Calculations on the ionizing collision of an electron with a free GaCl2(NH2) molecule producing GaCl(NH2) + Cl⁺ + 2e with ωB97M-V//ωB97X-D3(BJ) (remark: not checked against measurements) yield a 0 K thermochemical threshold energy of 17.33 eV. With scalar-relativistic ωB97M-V, we obtain for a free pair of neutral boron and gallium atoms (lowest electronic state found, relative to the separated-atom limit) (remark: not checked against measurements) an interatomic potential at 1.4 Å of 3.861 eV, an interatomic potential at 1.5 Å of 1.649 eV, an interatomic potential at 1.6 Å of 0.213 eV and an interatomic potential at 1.8 Å of -1.206 eV. With transition-state theory on r2SCAN+rVV10, we obtain for the reaction [C5H4N]* + Hf(MeCp)2Me(OMe) → Me* + [C5H4N]Hf(MeCp)2(OMe)* (Hf(MeCp)2Me(OMe) = methoxo(methyl)bis(methylcyclopentadienyl)hafnium) at a full inhibitor layer of pyridine (bound by pyridine → C5H4N* + ½ H2; 4.7 per nm²), less one molecule per cell, on clean copper (111) surface (surface cell area 1.48 nm², p = 10 Pa) (remark: not checked against measurements; from a constrained structure, not a true saddle; the final products' energy is unknown; with estimated vibrations) a log10 of the net rate per site in s⁻¹ at 150 °C, ignoring competing reactions of -24.2, a log10 of the net rate per site in s⁻¹ at 250 °C, ignoring competing reactions of -20.0 and a log10 of the net rate per site in s⁻¹ at 350 °C, ignoring competing reactions of -17.1. Calculations on the etch step *RuF5 + *F → RuF6(g) (the Ru is an adatom, and takes F from the terrace) on Ru(0001) with 1.0×10¹⁴ F/cm² on its terrace (cell area 1.01 nm²) with rev-vdW-DF2//r2SCAN+rVV10 (remark: not checked against measurements) yield a ΔEr to the lowest-energy adsorbed product found of 1.40 eV. With ωB97X-D3(BJ), we obtain for gaseous NI3⁻ (doublet, anion of: nitrogen triiodide) a ZPVE of 0.073 eV. With r2SCAN with semicore states, we obtain for a Zn atom (bonded to 4 O at 1.85 to 2.27 Å) in amorphous Ga-Zn oxide (Ga:Zn = 1:2) (defect-free, quenched sample 1) (remark: such values missed their lab check; a learned potential made the glass) a QCC C_Q for Zn-67 of -35.5 MHz. With ωB97X-D3(BJ), we obtain for gaseous InMe3(CO)⁺ (doublet, cation of: carbonyltrimethylindium) a highest Hirshfeld spin population among the methyl ligands of 0.79 and a carbonyl ligand Hirshfeld spin population of 0.00. With detailed balance with unit sticking on optB88-vdW//rev-vdW-DF2, we obtain for Zn(Me-amd)(C2H5) adsorbed on Ir(111) (Me-amd: N,N'-dimethylacetamidinate) (remark: the same calculation in rev-vdW-DF2 missed its lab check on binding energies) a log10 of the rate constant for desorption in s⁻¹ at 200 °C of -10.0, a log10 of the rate constant for desorption in s⁻¹ at 300 °C of -4.4 and a log10 of the rate constant for desorption in s⁻¹ at 400 °C of -0.6. With ωB97X-D3(BJ), we obtain for gaseous WCpH⁺ (quartet, cation of: (cyclopentadienyl)hydridotungsten) a net atomic charge of tungsten in the Hirshfeld scheme of 0.69 e, a charge on the Cp moiety from Hirshfeld population analysis of 0.42 e, a Hirshfeld charge of the lone H atom attached to the central W atom of -0.11 e, a W Hirshfeld spin population of 2.69, a Cp spin population (Hirshfeld) of 0.29 and a Hirshfeld spin population on the terminal H atom bonded to the central W of 0.02. Calculations on the gas-phase electron-impact dissociative ionization Mo(C6H6) + e⁻ → Mo⁺ + C6H6 + 2e⁻ with CCSD(T)//ωB97X-D3(BJ) (remark: not checked against measurements; some of this molecule's thresholds have a large triples correction) yield a 0 K thermochemical threshold energy of 8.39 eV. Calculations on the reaction N-H* + MoF6 → N-MoF5* + HF on AlN(0001) with 3/4 ML NH2 and 1/4 ML NH3 on the top-layer Al atoms (supercell area of 1.00 nm²) with HSE06-D3(BJ)//r2SCAN+rVV10 (remark: r2SCAN+rVV10 missed its lab check on barriers; a lower path may exist; a proton moves first, over the path's highest saddle; other bonds change too; the polar slab has an unscreened field) yield a transition-state energy (relative to the separated reactants, after a proton's move) of -1.22 eV. With r2SCAN+rVV10, we obtain for free-standing monolayer 1H-MoS2 with one Mo vacancy (in a periodic sheet of 80 atoms) an E_HOMO vs. vacuum of -5.96 eV and a lowest unoccupied eigenvalue aligned to the vacuum level of -5.46 eV.